Simulation summary

| crystal | space group | method | compression modulus [GPa] |
|---|---|---|---|
| Al4 Ba2 Si3 Sn1 | P-4m2 | PET-MAD-S 1.6 (machine-learned potential) | 59 |
| BaAuCu | P-6m2 | BLYP | 50 |
| Ag4 Pd1 Yb1 | F-43m | GGA-PBEsol | 103 |
| Pt3 S8 Zr1 | P-3m1 | rVV10 | 45 |
| C1 N1 Ta1 Ti1 | Pmm2 | GGA-PBEsol | 275 |
| As3 C2 P1 V4 | Pm | rVV10 | 65 |
| CaMgBi | I4/mmm | HSE06 | 40 |
| Na1 P1 Sr1 | P-62m | GGA-PBEsol | 41 |
| Lu1 O2 Sc1 Yb6 | Fm-3m | GGA-PBEsol | 53 |
| K2PbF2Cl2 | I4/mmm | SevenNet-l3i5 (machine-learned potential) | 23 |
| BaMgTl2Cl6 | R-3 | GAM | 23 |
| C3 Nb2 Ta1 | Immm | GGA-PBEsol | 329 |
| Ca2 In1 Zn2 | Immm | PET-MAD-S 1.6 (machine-learned potential) | 41 |
| InCu4Sn | F-43m | HSE06 | 96 |
| Hg1 Mg2 Te4 Zn1 | Pmm2 | GGA-PBEsol | 40 |
| Cu2 Ge1 Se3 Te1 Zn1 | Cm | PET-MAD-S 1.6 (machine-learned potential) | 60 |
| Mo2 Se6 Ti1 | C2/m | r2SCAN+rVV10 | 40 |
| Ir2 Mo1 Ta1 | Cmmm | GGA-PBEsol | 321 |
| TaIr | P4/mmm | SevenNet-l3i5 (machine-learned potential) | 287 |
| LiCdSeI | R3m | GGA-PBEsol | 30 |
| Y3PdZn3Si2 | P-62m | PET-OMat-S (machine-learned potential) | 84 |
| Al1 Hf2 Ti1 | P4/mmm | GGA-PBEsol | 115 |
| S5 Se3 Sn3 Zr1 | R3m | MACE-MPA-0 (machine-learned potential) | 32 |
| Ge1 La1 Ni1 Sn2 | I4mm | GGA-PBEsol | 86 |